Computed values

Crystal & System & Method & Remark & Result \\
\hline
free-standing (101) slab of polar orthorhombic (Pca21) HfO$_2$ with 8 cation layers & polar c axis, 1 NH substituting for O per face in a 36 Å² surface cell & HSE06 on r2SCAN+rVV10 geometries & not checked against measurements; it may have no barrier to the lower form; sensitive to the arrangement of H; only metastable; the k-mesh can miss a band edge & bulk-based EA of the positively polarized surface -0.09 eV; E$_{vac}$ − E$_{CBM}$(bulk) at the negative polar face 1.86 eV \\
free-standing (100) slab of polar orthorhombic (Pca21) ZrO$_2$ with 6 cation layers & 26 Å² surface cell with 1 O chemisorbed on each side in a peroxide configuration, polar along [001] & HSE06 on r2SCAN+rVV10 geometries & not checked against measurements; it may have no barrier to the lower form; only metastable; the k-mesh can miss a band edge & E$_{ea}$ relative to the bulk conduction-band edge (mean of both sides) 2.95 eV \\
a free-standing (100) film of 5 cation layers cut from α-PbO2-type (Pbcn) TiO2 & indexed on a 4.5 × 5.5 × 4.9 Å cell, bare & HSE06 on r2SCAN+rVV10 geometries & not checked against measurements; the k-mesh can miss a band edge & E$_{ea}$ relative to the bulk conduction-band edge (mean of both sides) 4.74 eV \\
a free-standing (011) film of 12 cation layers cut from polar orthorhombic (Pca21) Hf0.5Zr0.5O2 & polar axis c, Hf and Zr in alternate planes, 1×2 cell, with 1 × (O²⁻ added on the positive face and O²⁻ taken off on the negative face) per 75 Å² cell & one-shot HSE06 on r2SCAN+rVV10 orbitals and geometries & not checked against measurements; the k-mesh can miss a band edge & bulk-based EA of the positively polarized surface 1.32 eV; E$_{vac}$ − E$_{CBM}$(bulk) at the negative polar face 1.33 eV \\